Calculated properties

When N on O's site next to Ti on Hf's site in HfZrO4 (Pc) (polar orthorhombic phase, Hf and Zr in alternate (001) planes, charge +1, on the O site with 2 Hf at 2.04 to 2.14 Å and 1 Zr at 2.17 Å, atom: O with 1 N at 1.51 Å, 1 Ti at 1.92 Å and 1 Zr at 2.24 Å, 1.5 Å from the defect) is calculated with PBEsol ΔSCF on r²SCAN geometries (remark: such values missed their lab check), the O 1s XPS chemical shift vs. the equivalent site in the defect-free crystal is 1.95 eV and the O 1s core-level binding energy shift relative to the average over O sites in the perfect crystal is 1.72 eV. We ran PBEsol ΔSCF on HSE06 geometries on an O atom (bonded to 1 Al at 1.75 Å and 2 Zr at 2.09 to 2.13 Å; 2.3 Å from the defect's centre; 0.4 Å into the amorphous Al2O3 from the interface) at an O vacancy (charge 0; 2.0 Å into the amorphous Al2O3 from the interface) in a stack of a-ZrO₂/a-Al₂O₃ stack (remark: atoms' shifts narrowly missed their lab check; one small model of the interface) and found that its O 1s core-level shift relative to the same atom in the defect-free structure is 0.16 eV, its ΔE_B^initial(O 1s) vs. the same atom without the defect is 0.23 eV and its final-state (screening) contribution to the O 1s binding energy shift relative to the same atom in the defect-free structure is -0.07 eV. When an O atom (in C2H3O2; bonded to C, and to Al of the surface; accepting an H bond from O; one of 2 alike) of reacted acetic acid (split into C2H3O2 (on Al) and H (on O)) on bare alpha-Al₂O₃ (11̄02) (at a coverage of 0.82/nm²) is calculated with r²SCAN ΔSCF on r²SCAN+rVV10 geometries (remark: not checked against measurements; other products may be lower), the O 1s binding energy shift relative to O bonded to C in gas-phase AcOH is -0.43 eV, the initial-state contribution to the O 1s core-level shift relative to O bonded to C in gas-phase AcOH is 0.90 eV and the final-state term of ΔBE(O 1s) vs. gas-phase AcOH (reference O bonded to C) is -1.33 eV. When an O atom (neighbours Ga at 1.84 Å (which has 4 O), Ga at 1.87 Å (5 O), In at 2.19 Å (5 O)) in amorphous In-Ga-Zn oxide (In:Ga:Zn = 1:4:1) (defect-free, quenched sample 4) is calculated with LAK ΔSCF on r²SCAN geometries (remark: not checked against measurements; a learned potential made the glass), the core-electron binding energy shift ΔCEBE of O 1s from the O mean in the defect-free film is 0.08 eV.